Compound; System; Method; Remark; Adsorption energy before reaction (negative if bound) [eV]; Reaction energy (from the separated reactants to the separated products) [eV]; Reaction energy (from the separated reactants to the adsorbed products, before desorption) [eV]; Desorption energy of the gaseous product [eV]
α-cristobalite SiO2(101) with 4.9 F atoms per nm²; ligand transfer F* + CH3OH → OCH3* + HF, which hands OCH3 to a top Si atom (originally bonded to 3 O and 1 F), 1.63 nm² supercell; rev-vdW-DF2//r2SCAN+rVV10; not checked against measurements; -0.34; 0.23; -0.04; 0.27